DFT results

According to B2GP-PLYP-D3(BJ)//ωB97X-D3(BJ), gaseous NbS2 (name: niobium disulfide) (remark: not checked against measurements) has a vertical ionization energy of 7.62 eV, an adiabatic ionisation energy of 7.67 eV, a vertical electron affinity of 1.75 eV, an electron affinity E(optimized neutral) − E(optimized anion) of 1.97 eV and a negative-ion vertical detachment energy of 2.25 eV.
At the ωB97M-V//ωB97X-D3(BJ) level, the gas-phase dissociative ionization e⁻ + ScCl3(NCMe) → ScCl3⁺ + MeCN + 2 e⁻ (NCMe: acetonitrile) (remark: not checked against measurements) shows a thermochemical onset at 0 K of 12.30 eV.
At the RPBE//rev-vdW-DF2 level, the dissociation of adsorbed CH3C(CH2)O into adsorbed CH3C(CH)O and H on Mo(110) (remark: not checked against measurements) shows a ΔE of reaction with adsorbates at infinite separation of -0.38 eV.
According to GGA-PBEsol, a single Cu adatom at a close-packed step, with Al in every second site of its edge, of Cu(100) (remark: the same calculation in r2SCAN+rVV10 missed its lab check on barriers; the added element's arrangement is assumed) has an energy barrier for adatom hops across the upper terrace of 0.635 eV, a diffusion barrier for hopping along the lower step edge of 0.346 eV, a step-down diffusion barrier via the hopping mechanism, relative to the upper-edge site of 0.746 eV, a step-edge (Ehrlich–Schwoebel) barrier for interlayer hopping, descent saddle minus terrace saddle of 0.079 eV, an energy barrier for an adatom at the upper step edge to descend by exchange with a step-edge atom of 0.578 eV and a Schwoebel barrier for exchange at the step edge (descent saddle less terrace saddle) of -0.089 eV.
At the PBEsol + Boltzmann transport with a constant relaxation time level, orthorhombic LuNiB4 (Pbam) (r²SCAN geometry, c < a < b setting) (remark: the same calculation in r2SCAN missed its lab check on Hall coefficients for a constant mean free path; the mean Hall coefficient's sign depends on the scattering that is assumed; so anisotropic that a polycrystal's value can lie far from the mean) shows a normal Hall coefficient at 295 K (low field along a, negative for n-type conduction) of 0.084 ×10⁻¹⁰ m³/C, an ordinary RH (B ∥ b, B → 0, 295 K) of -0.503 ×10⁻¹⁰ m³/C, a 295 K low-field ordinary Hall coefficient (B along c, electrons negative, holes positive) of 2.46 ×10⁻¹⁰ m³/C and a low-field ordinary Hall constant at 295 K, averaged over field directions (positive if hole-like) of 0.682 ×10⁻¹⁰ m³/C.
According to LC-ωPBE-D3(BJ)/SMD//B3LYP-D4, the aqueous cleavage of the Ge-Ge bond of Ge(OGeH3)3-GeH3 (a cluster model of germanium under its native oxide) by OH⁻ (associative pathway, 3 additional explicit waters, etchant concentration 1 mol/L) (remark: this method missed its lab check) has a Gibbs free energy of the reactant complex relative to the separated reactants at 25 °C of 33.7 kJ mol⁻¹, a relative Gibbs energy of TS1 (Ge-O formation, 25 °C, separated reactants taken as zero) of 54.8 kJ mol⁻¹, a ΔG for forming the first intermediate, an adduct, from the separate reactants at 25 °C of 26.6 kJ mol⁻¹, a Gibbs free energy of TS2 (Ge–Ge bond cleavage) relative to the separated reactants at 25 °C of 92.6 kJ mol⁻¹, a ΔG(separated reactants → Int2) at 25 °C, with the bond cleaved and a new substituent on the central atom of 74.6 kJ mol⁻¹ and a Gibbs free energy of TS3 (H transfer) relative to the separated reactants at 25 °C of 85.1 kJ mol⁻¹.
At the ωB97M-V//ωB97X-D3(BJ) level, gaseous InF2(CO) (name: carbonyldifluoroindium) (remark: not checked against measurements) shows an adiabatic electron affinity EA_ad (anion fragments into a weakly bound complex) of 3.11 eV.
According to optB88-vdW//r2SCAN+rVV10, the reaction Ru(EtCp)2 → C14H17Ru* + H* (by C-H scission, with the H going to the surface's N; Ru(EtCp)2 = bis(ethylcyclopentadienyl)ruthenium) on bare TiN(100) (1.16 nm² cell) (remark: r2SCAN+rVV10 missed its lab check on barriers; crowded by its periodic images) has an ETS relative to the separated reactants of -0.03 eV.
At the ωB97X-D3(BJ) level, gaseous ReO2F2⁺ (singlet, cation of: difluorodioxorhenium) shows a distance between the central Re atom and a coordinating O atom of 1.645 Å, a distance between the central Re atom and a coordinating F atom of 1.791 Å, a F–Re–F angle of 115 °, a F–Re–O valence angle of 109 ° and an O–Re–O angle of 106 °.
At the ωB97M-V//ωB97X-D3(BJ) level, the neutral loss of CFBr2 from rearranged gaseous CFBr3⁺ yielding Br⁺ (remark: not checked against measurements) shows a D(0 K) of 3.90 eV.
At the rev-vdW-DF2//r2SCAN+rVV10 level, RuCpEt(CO)2 adsorbed on β-Si3N4(0001) with 6.0 F and 6.0 NH per nm² (coverage 0.67 per nm², intact) (remark: not checked against measurements) shows a ΔE_ads (negative means binding) of -0.55 eV.
At the r²SCAN level, Ag impurity in tetragonal MoSi2 (I4/mmm) (chemical potentials bounded by the elemental phases or spontaneous vacancy formation, competing compounds not considered) (remark: this method missed its lab check; may not be converged with the cell's size; this route is in doubt) shows a Q (V_Mo mechanism, equilibrium, Mo-rich, from the most stable site) of 12.29 eV, a Mo-rich equilibrium activation enthalpy of diffusion via V_Si, with its most stable site as the zero of energy of 2.80 eV, a Si-rich equilibrium activation enthalpy of diffusion via V_Mo, with its most stable site as the zero of energy of 8.76 eV and a Q (V_Si mechanism, equilibrium, Si-rich, from the most stable site) of 3.50 eV.
At the r2SCAN+rVV10 level, the reaction [C4H7O2]* + MoO2Cl2 → Cl* + [C4H7O2]MoO2Cl at a full inhibitor layer of butanoic acid (bound by nPrCOOH + OH* → C4H7O2* + H2O; 3.4 per nm²), less one molecule per cell, on a-SiO2 with a surface OH coverage of 4.1 per nm² (in-plane cell area 1.45 nm²) (remark: not checked against measurements; from a constrained structure, not a true saddle; one patch of a glass that a learned potential made; the slab has a lower form) shows an ETS relative to the separated reactants of 0.76 eV and an energy barrier with respect to the adsorbed state of 1.53 eV.
At the HSE06-D3//r2SCAN+rVV10 level, Ti(OMe)4 adsorbed on hydroxylated α-Al2O3(0001), with 15.3 bridging OH per nm² (0.73 intact molecules per nm²) (remark: not checked against measurements; counts from the monomer, though the vapour can be largely dimers) shows a ΔE_ads (negative means binding) of -1.44 eV.
According to B2GP-PLYP-D3(BJ)//ωB97X-D3(BJ), the gas-phase dissociative ionization e⁻ + Mo(EtCp)2H → Mo(EtCp)H + EtCp⁺ + 2 e⁻ (remark: not checked against measurements; a ground state's spin is unsure) has a thermochemical onset at 0 K of 13.09 eV.
According to HSE06 (relaxed in HSE06), H interstitial in amorphous InGaZnO4 (cooling rate 3 K/ps) (remark: a learned potential made the glass; not checked against measurements; the RPA puts such levels lower in energy; some of its traps are shallow in r2SCAN, and may ionise in a larger cell) has a sample-to-sample standard deviation of the ε(+1/-1) charge transition level, each charge state at its most stable site of 0.10 eV.
At the r2SCAN+rVV10 level, one O atom on free-standing monolayer h-BN with a single B vacancy (remark: barely checked against measurements) shows an E_ads at the preferred site (vs. isolated atom, > 0 if bound) of 5.09 eV, an energy relative to ½ O2 (at its deepest site) of -2.28 eV and an energy relative to an adatom on the pristine sheet (at its deepest site) of -3.54 eV.
At the r2SCAN+rVV10 level, (Li, Zr)-codoped w-GaN with Li on 4.17% and Zr on 8.33% of cation sites (stress-free, single Ga42Zr4Li2N48 special quasirandom structure, lowest-barrier path found without constraints for polarization reversal in 48 formula units) (remark: not checked against measurements) shows an energy barrier for polarization reversal of 95.0 meV per formula unit.
According to HSE06 on r2SCAN geometries, an O atom (bonded to 1 In and 2 Ga at 1.81 to 2.13 Å) in a-InGaZnO (In:Ga:Zn = 1:2:1) (non-defective cell, melt-quench realization 1) (remark: such values missed their lab check; a learned potential made the glass; the sign means little, as η is near 1) has a C_Q (e²qQ/h) of ¹⁷O of 5.55 MHz.
According to r2SCAN+rVV10, the band of the antisymmetric deformation of CH3 bonded to Si (6 modes per cell) at the reacting site after the step Si-H* + SiMe3(NMe2) → Si-SiMe3* + HNMe2 on Si(110), with one H on each top Si atom (1.3 nm² cell) (remark: not checked against measurements; this method's intensities are noisy on Si and Ge, and weak ones by twofold or more; the product may have lower forms) has an IR intensity per cell with the field normal to the surface of 3.6 km/mol.
According to scalar-relativistic MP2, an isolated neutral H–Ta atom pair (lowest electronic state found, head-on collision, vs. center-of-mass energy) (remark: not checked against measurements; lacks spin-orbit coupling, which matters here) has a closest-approach distance at 1 eV of 1.220 Å, a closest-approach distance at 3 eV of 1.132 Å, a closest-approach distance at 10 eV of 0.962 Å, a closest-approach distance at 30 eV of 0.760 Å and a closest-approach distance at 100 eV of 0.541 Å.
At the rev-vdW-DF2//r2SCAN+rVV10 level, the reaction O-H* + HfCl4 → O-HfCl3* + HCl (first ligand exchange) on GaN(0001), with OH on three in four of the top Ga atoms and H2O on the rest (1.05 nm² cell) (remark: r2SCAN+rVV10 missed its lab check on barriers; other bonds change too; the polar slab has an unscreened field) shows an activation energy with respect to the adsorbed reactant of 1.04 eV, an ETS relative to separated reactants of -0.76 eV and a reverse barrier from the adsorbed products of 0.66 eV.
At the HSE06 on r2SCAN geometries level, InP:Te (F-43m, N_Te = 7.3×10²⁰ cm⁻³, 3.7% of P sites) (neutral dopants in a periodic supercell, lattice constants fixed at the undoped r2SCAN+rVV10 values, without SOC) (remark: not checked against measurements) shows a penetration of the Fermi level into the rigid conduction band of the undoped host filled with as many electrons of 1.006 eV and a rigid-band DOS at EF of the host at the same n-type carrier concentration of 4.7e+21 per eV per cm³.
According to ωB97X-D3(BJ), gaseous ReOBr (name: bromooxorhenium) has a ZPE of 0.094 eV.
At the r2SCAN+rVV10 level, one triplet O2 molecule in hydrogenated amorphous silicon carbide (a-SiC:H, 42 at.% H, Si40C44H60 cell) (lowest-energy interstitial site of one cell, centre 2.24 Å from the nearest pristine host atom, shortest contact with the host O···H 2.42 Å, static configuration) (remark: the glass is a bond-switching model; the search can miss sites where the gas takes an electron or reacts) shows a harmonic wavenumber ν̃ of the highest-frequency guest mode in a rigid glass matrix of 1580 cm⁻¹, a 2nd highest harmonic frequency of the guest (host atoms fixed) of 160 cm⁻¹, a 3rd highest guest harmonic frequency in the frozen-host approximation of 130 cm⁻¹, a 4th largest harmonic wavenumber of the guest species with the host immobilized of 100 cm⁻¹, a 5th largest harmonic wavenumber of the guest species with the host immobilized of 80 cm⁻¹ and a 6th largest harmonic wavenumber of the guest species with the host immobilized of 40 cm⁻¹.
At the r²SCAN level, B33 TiNi (Cmcm) (r2SCAN structure, axes a < c < b) shows a Sharvin conductance per unit area through the (001) plane of 0.363 ×10¹⁵ S/m², a Sharvin conductance per unit area through the (100) plane of 0.392 ×10¹⁵ S/m², a Sharvin conductance per unit area through the (010) plane of 0.308 ×10¹⁵ S/m², a Sharvin conductance per unit area through the (110) plane of 0.386 ×10¹⁵ S/m², a Sharvin conductance per unit area through the (101) plane of 0.412 ×10¹⁵ S/m² and a Sharvin conductance per unit area through the (011) plane of 0.353 ×10¹⁵ S/m².
At the ωB97M-V/SMD//B3LYP-D4 level, the second transition state in the aqueous cleavage of the Si-C bond of Si(OH)3-CH(SiH3)2 (a cluster model of SiC or SiCO) by OH⁻ (3 further explicit waters, etchant at 1 mol/L, associative path; at this point: Si-C breaks and H transfer) shows a Si(central)–C(leaving) Wiberg index of 0.21, a charge of the central Si in Knizia's intrinsic atomic orbital scheme of 1.87 e and an intrinsic atomic orbital (IAO) charge of the departing carbon of -1.37 e.
According to harmonic transition-state theory on optB88-vdW//rev-vdW-DF2, AlH3Cl(a) → AlH3(a) + Cl(a) on CoAl(110)-Al/Co (remark: the same calculation in rev-vdW-DF2 missed its lab check on barriers) has a log10(kf/s⁻¹) at 200 °C of 11.3, a log10(kf/s⁻¹) at 300 °C of 11.5, a log10(kf/s⁻¹) at 400 °C of 11.7 and a log10(k_rev/s⁻¹) at 300 °C, per site at unit coverages of 10.5.
At the HSE level, a single oxygen vacancy with an added NH unit near the amorphous HfO2/amorphous InGaZn4O7 heterointerface (0.6 Å from interface 1 on the amorphous InGaZn4O7 side) (remark: one site in one model; a nearby site is lower; a lower state of another sort isn't counted; includes a wider rearrangement of the stack; a lower structure may be missing; the passivant doesn't stay bonded at the defect; not checked against measurements) shows a NH-radical binding energy (bound if >0), q = +2 before and after binding of 1.70 eV, an E_bind(NH) (relative to the isolated radical, Fermi energy at the VBM of amorphous InGaZn4O7, positive if exothermic) of 5.18 eV and a binding energy relative to an isolated NH radical (positive if bound) with the Fermi level at midgap of amorphous InGaZn4O7 of 2.71 eV.
According to ωB97M-V/SMD//B3LYP-D4 with no outer waters, aqueous [Co(C2H7NO)(H2O)4]²⁺ (octahedral, quartet, ligand bound by 1 alcohol OH and 1 amine N, protonated at coordinated alcohol O; ligand, in any protonation state: ethanolamine) has a HOMO eigenvalue of -10.034 eV, an energy of the lowest unoccupied molecular orbital (which may be diffuse) of 0.455 eV, a ΔG_solv (implicit solvent) of -864.1 kJ mol⁻¹ and a dipole moment μ about the centre of mass of 1.83 D.
According to r2SCAN+rVV10, the reaction Si-N + HBr → Si-Br + H-N of one molecule with one Si-N bond in a-SiCN:H with 39 at.% H (modeled as Si36N22C28H54) (at one 1.76 Å bond chosen for a low-energy saddle point, where the attacked Si has 1 H, 1 N and 2 C neighbours and the leaving N has 3 Si, its other bonds lying at 112° and 128° to this one) (remark: this method missed its lab check on reaction energies; the glass is a bond-switching model) has a ΔG of reaction at 25 °C, 1 bar per gas of 0.55 eV, a ΔG of reaction at 400 °C, 1 bar per gas of 1.14 eV and a ΔG of reaction at 900 °C, 1 bar per gas of 1.90 eV.
According to harmonic transition-state theory on rev-vdW-DF2, dissociation of adsorbed CCCCC into adsorbed CCCC and adsorbed C on the Si-terminated (112) surface of tetragonal WSi2 (remark: this method missed its lab check on barriers; the surface itself rearranges; the saddle has no imaginary mode on a rigid slab) has a log10(kf/s⁻¹) at 200 °C of -4.8, a log10(kf/s⁻¹) at 300 °C of -1.6, a log10(kf/s⁻¹) at 400 °C of 0.7 and a log10(k_rev/s⁻¹) at 300 °C, per site at unit coverages of 5.7.